Q: What does r²SCAN+rVV10 give for monoclinic Ag(NH$_{3}$)I (P2$_{1}$/m)?
A: The silver 4d occupation number per atom is 9.9, the DOS-weighted average of E − E$_{VBM}$ over occupied Ag 4d states is -2.77 eV, the nitrogen 2p occupation number per atom is 4.3, the DOS-weighted average of E − E$_{VBM}$ over occupied N 2p states is -6.24 eV, the hydrogen 1s occupation number per atom is 0.5 and the DOS-weighted average of E − E$_{VBM}$ over occupied H 1s states is -7.57 eV.

Task: estimate the r²SCAN result for tetragonal Zr$_{5}$NbRu$_{4}$ (P4/mmm).
Answer: zirconium 4d occupation number per atom 2.9, zirconium 4d band centre (filled states only, Fermi level at zero) -2.57 eV, niobium 4d occupation number per atom 4.3, niobium 4d band centre (filled states only, Fermi level at zero) -1.52 eV, ruthenium 4d occupation number per atom 7.4 and ruthenium 4d band centre (filled states only, Fermi level at zero) -2.68 eV

Q: What does r²SCAN+rVV10 give for YIn2SnSe4 (P2/m)?
A: The tin 5p occupation number per atom is 1.7, the selenium 4p occupation number per atom is 4.6 and the selenium 4p band centre (filled states only, Fermi level at zero) is -3.16 eV.

Task: estimate the r²SCAN result for cubic NiRuCuSi (F$\bar{4}$3m).
Answer: nickel 3d occupation number per atom 8.9, nickel 3d band centre (filled states only, Fermi level at zero) -2.08 eV, ruthenium 4d occupation number per atom 7.7, ruthenium 4d band centre (filled states only, Fermi level at zero) -2.83 eV, copper 3d occupation number per atom 9.7 and copper 3d band centre (filled states only, Fermi level at zero) -3.08 eV

Task: estimate the r²SCAN+rVV10 result for thiourea (CH$_{4}$N$_{2}$S) (Pnma).
Answer: carbon 2p occupation number per atom 1.9, DOS-weighted average of E − E$_{VBM}$ over occupied C 2p states -6.30 eV, hydrogen 1s occupation number per atom 0.5, DOS-weighted average of E − E$_{VBM}$ over occupied H 1s states -8.31 eV, nitrogen 2p occupation number per atom 4.0 and DOS-weighted average of E − E$_{VBM}$ over occupied N 2p states -6.11 eV

Q: What does r²SCAN+rVV10 give for K3 La3 Se8 U1 (R-3m, no. 166)?
A: The uranium 5f occupation number per atom is 2.9, the DOS-weighted average of E − E$_{VBM}$ over occupied U 5f states is -0.59 eV, the selenium 4p occupation number per atom is 4.8 and the DOS-weighted average of E − E$_{VBM}$ over occupied Se 4p states is -2.09 eV.

Q: What does r²SCAN give for tetragonal La$_{2}$Co$_{3}$NiP$_{4}$ (P$\bar{4}$m2)?
A: The lanthanum 5d occupation number per atom is 2.4, the lanthanum 4f occupation number per atom is 0.2, the lanthanum 4f band centre (filled states only, Fermi level at zero) is -2.02 eV, the cobalt 3d occupation number per atom is 7.9, the cobalt 3d band centre (filled states only, Fermi level at zero) is -1.90 eV and the nickel 3d occupation number per atom is 8.8.

Q: What does r²SCAN give for tetragonal La$_{2}$NiRh$_{3}$Sn$_{4}$ (P$\bar{4}$m2)?
A: The lanthanum 5d occupation number per atom is 2.0, the lanthanum 5d band centre (filled states only, Fermi level at zero) is -2.32 eV, the lanthanum 4f occupation number per atom is 0.2, the lanthanum 4f band centre (filled states only, Fermi level at zero) is -1.63 eV, the nickel 3d occupation number per atom is 8.9 and the nickel 3d band centre (filled states only, Fermi level at zero) is -1.62 eV.

Task: estimate the r²SCAN result for tetragonal Ti$_{2}$Fe$_{2}$CoRhGa$_{2}$ (P$\bar{4}$m2).
Answer: titanium 3d occupation number per atom 2.9, titanium 3d band centre (filled states only, Fermi level at zero) -2.65 eV, iron 3d occupation number per atom 7.0, iron 3d band centre (filled states only, Fermi level at zero) -1.75 eV, cobalt 3d occupation number per atom 7.9 and cobalt 3d band centre (filled states only, Fermi level at zero) -2.30 eV

Task: estimate the r²SCAN result for trigonal ordered LaNi$_{2}$In$_{0.5}$Al$_{0.5}$ (P$\bar{3}$m1).
Answer: lanthanum 5d occupation number per atom 2.2, lanthanum 5d band centre (filled states only, Fermi level at zero) -2.41 eV, lanthanum 4f occupation number per atom 0.2, lanthanum 4f band centre (filled states only, Fermi level at zero) -1.70 eV, nickel 3d occupation number per atom 8.9 and nickel 3d band centre (filled states only, Fermi level at zero) -1.82 eV

Q: What does r²SCAN+U+rVV10 give for tetragonal Fr$_{3}$MnBr$_{5}$ (I4/mcm)?
A: The manganese 3d occupation number per atom is 5.2, the DOS-weighted average of E − E$_{VBM}$ over occupied Mn 3d states is -2.92 eV, the bromine 4p occupation number per atom is 5.7 and the DOS-weighted average of E − E$_{VBM}$ over occupied Br 4p states is -1.26 eV.

Q: What does r²SCAN give for Hf4Ti2In3N3 (C2/c)?
A: The indium 5p occupation number per atom is 2.2, the indium 5p band centre (filled states only, Fermi level at zero) is -3.25 eV, the nitrogen 2p occupation number per atom is 4.0 and the nitrogen 2p band centre (filled states only, Fermi level at zero) is -5.85 eV.

Task: estimate the r²SCAN+rVV10 result for CsAgB2Cl8 (P-3).
Answer: cesium 5p occupation number per atom 6.0, DOS-weighted average of E − E$_{VBM}$ over occupied Cs 5p states -6.45 eV, silver 4d occupation number per atom 9.9, DOS-weighted average of E − E$_{VBM}$ over occupied Ag 4d states -1.50 eV, boron 2p occupation number per atom 2.1 and chlorine 3p occupation number per atom 5.3

Task: estimate the r²SCAN+rVV10 result for orthorhombic Rb$_{8}$Bi$_{2}$Se (Immm).
Answer: rubidium 4p occupation number per atom 6.0, DOS-weighted average of E − E$_{VBM}$ over occupied Rb 4p states -12.45 eV, bismuth 6s occupation number per atom 1.8, DOS-weighted average of E − E$_{VBM}$ over occupied Bi 6s states -8.94 eV, bismuth 6p occupation number per atom 4.7 and DOS-weighted average of E − E$_{VBM}$ over occupied Bi 6p states -0.38 eV

Q: What does r²SCAN+rVV10 give for rhombohedral Cs$_{4}$CeAc$_{3}$S$_{8}$ (R$\bar{3}$m)?
A: The actinium 5f occupation number per atom is 0.4, the DOS-weighted average of E − E$_{VBM}$ over occupied Ac 5f states is -2.64 eV, the sulfur 3p occupation number per atom is 4.9 and the DOS-weighted average of E − E$_{VBM}$ over occupied S 3p states is -2.72 eV.

Q: What does r²SCAN give for AgTeO3 (P21/m)?
A: The oxygen 2p occupation number per atom is 5.0 and the DOS-weighted average of E − E$_{VBM}$ over occupied O 2p states is -3.66 eV.